First-principles data

pristine TiC(100), recoil ejection of C from the surface, kick along the outward normal to the C atom, which has 5 C-Ti bonds to the surface and is outermost, 0.75 nm² cell at 0 K, one trajectory after a recoil of 9.722 eV by r²SCAN molecular dynamics -> F_restoring on C at t = 4.38 fs 3.14 eV/Å, F_restoring on C at t = 9.17 fs 4.91 eV/Å, F_restoring on C at t = 13.88 fs 3.55 eV/Å, F_restoring on C at t = 20.71 fs 2.21 eV/Å, F_restoring on C at t = 28.97 fs 1.73 eV/Å, F_restoring on C at t = 37.34 fs 1.27 eV/Å